Simulation summary

Calculations on Sc3AuO6 [P-1] with DFT-PBEsol yield a bulk modulus of 177 GPa.
With DFT-PBEsol, we obtain for RbCdInBr6 [P312] a bulk modulus of 13 GPa.
With PET-OMat-S (machine-learned potential), we obtain for YScIr6B [F-43m] a bulk modulus of 234 GPa.
With EAM (force field), we obtain for Co4Ni3Pt3 [Cmmm] a bulk modulus of 199 GPa.
Calculations on CuGePS [R3m] with SevenNet-l3i5 (machine-learned potential) yield a bulk modulus of 73 GPa.
With SevenNet-l3i5 (machine-learned potential), we obtain for Sc2CuS2Te2O14 [P-1] a bulk modulus of 48 GPa.
Calculations on BaCuCrTeS2 [P21/m] with SevenNet-0 (machine-learned potential) yield a bulk modulus of 48 GPa.
With MACE-MPA-0 (machine-learned potential), we obtain for YVN2 [P63/mmc] a bulk modulus of 164 GPa.
Calculations on MgHgZn2Se3S [Cm] with DFT-HSE06 yield a bulk modulus of 57 GPa.
Calculations on CrRh [P4/mmm] with DFT-PBEsol yield a bulk modulus of 291 GPa.
Calculations on Mo2Mn2VCo [C2/m] with DFT-r2SCAN yield a bulk modulus of 279 GPa.
Calculations on La2Rh2In3 [C2/m] with DFT-PBEsol yield a bulk modulus of 89 GPa.
Calculations on CuAl2Se3I [Cm] with PET-OMat-S+D3(BJ) (machine-learned potential) yield a bulk modulus of 43 GPa.
With DFT-PBEsol, we obtain for TiV4Mo [Cmmm] a bulk modulus of 190 GPa.
With DFT-HSE06, we obtain for Sc6Sb2P [P-62m] a bulk modulus of 89 GPa.
Calculations on TaMn2Si [Fm-3m] with SevenNet-0 (machine-learned potential) yield a bulk modulus of 227 GPa.
With PET-OMat-S (machine-learned potential), we obtain for LaY5P2As4 [C2/m] a bulk modulus of 74 GPa.
With MACE-MPA-0 (machine-learned potential), we obtain for SrLiBiTe3 [P21/m] a bulk modulus of 29 GPa.
With DFT-PBEsol, we obtain for SrCa3Mg4 [P4/mmm] a bulk modulus of 25 GPa.
With DFT-PBEsol, we obtain for BaMgGe [Pnma] a bulk modulus of 37 GPa.
Calculations on Hf2S2SeTe [Pm] with PET-OMat-S+D3(BJ) (machine-learned potential) yield a bulk modulus of 34 GPa.
Calculations on Ga5AlN3As3 [P31m] with PET-MAD-S 1.6 (machine-learned potential) yield a bulk modulus of 103 GPa.
With MACE-MPA-0 (machine-learned potential), we obtain for NaLiMgCoF6 [R3] a bulk modulus of 66 GPa.
With PET-OMAD-S (machine-learned potential), we obtain for Pd6BC [P312] a bulk modulus of 201 GPa.